Computed values

| Formula | Space group | System | Method | Remark | Result |
|---|---|---|---|---|---|
| Hf2ZrTiSe8 | P-3m1 | -2.4% biaxial strain in the (0001) plane | DFT (LDA) | - | density of states within about 0.4 eV of the Fermi level 0.234 states/eV per atom |
| W3AlC2 | P63/mmc | - | LAK | - | density of states within about 0.4 eV of the Fermi level 0.647 states/eV per atom |
| NbMoSi4 | Cmme, no. 67 | - | RPBE | - | density of states within about 0.4 eV of the Fermi level 0.270 states/eV per atom |
| ZrWMo2Se2Te6 | Pm, no. 6 | under an applied pressure of 4 GPa | r2SCAN+rVV10 | - | density of states within about 0.4 eV of the Fermi level 0.356 states/eV per atom |
| Fe9Co5Ni2 | P4/mmm, no. 123 | -2.4% [100] uniaxial strain | DFT-PBEsol | - | density of states within about 0.4 eV of the Fermi level 0.945 states/eV per atom; spin polarisation near the Fermi level -60.01 %; largest spin moment on one atom 2.670 μB; energy relative to the unstrained cell 2.454 meV/atom; uniaxial stress, positive in tension -2.580 GPa |
| AlB3As4 | Imm2 | - | rev-vdW-DF2 | doubtful: the average over energy may be far from the value at the Fermi level itself, and can even change the other way | density of states within about 0.4 eV of the Fermi level 0.162 states/eV per atom |
| SnSiGe2 | Pm, no. 6 | Pm chemical order, 44% hetero-pairs | optB86b-vdW | - | density of states within about 0.4 eV of the Fermi level 0.076 states/eV per atom |
| HfZrN | Pm, no. 6 | ε_biax = +1.5% in the (001) plane | optB88-vdW | - | density of states within about 0.4 eV of the Fermi level 0.525 states/eV per atom |
| Zr5AsPTe4 | R3m | +2% biaxial strain in the (0001) plane | DFT (LDA) | - | density of states within about 0.4 eV of the Fermi level 0.379 states/eV per atom |
| TaNbO4 | P21/c | - | DFT-PBE | - | density of states within about 0.4 eV of the Fermi level 0.439 states/eV per atom |
| As3Ga3N4Sb2 | P3m1, no. 156 | under an applied pressure of 3 GPa | DFT-r2SCAN | - | density of states within about 0.4 eV of the Fermi level 0.320 states/eV per atom |
| HfZrNbN3 | P-3m1, no. 164 | (0001) biaxial strain, ε_∥ = +3%, ε_⊥ = 0 | DFT-PBE | - | density of states within about 0.4 eV of the Fermi level 0.369 states/eV per atom |
| Mo6PtAl | P-4m2 | -1.5% uniaxial strain along [100] | DFT-PBEsol | - | density of states within about 0.4 eV of the Fermi level 0.731 states/eV per atom; energy relative to the unstrained cell 4.776 meV/atom; uniaxial stress, positive in tension -6.680 GPa |
| TiCo6Ge3Si3 | P-6m2 | at 6 GPa | DFT (LDA) | - | density of states within about 0.4 eV of the Fermi level 0.720 states/eV per atom; largest spin moment on one atom 0.000 μB |
| Hf2Nb2Mo2C5 | Cm, no. 8 | - | DFT (LDA) | - | density of states within about 0.4 eV of the Fermi level 0.359 states/eV per atom |
| CsW3Cl9 | P-3, no. 147 | (0001) biaxial strain, ε_∥ = +1.6%, ε_⊥ = 0 | optB88-vdW | doubtful: the average over energy may be far from the value at the Fermi level itself, and can even change the other way | density of states within about 0.4 eV of the Fermi level 0.395 states/eV per atom |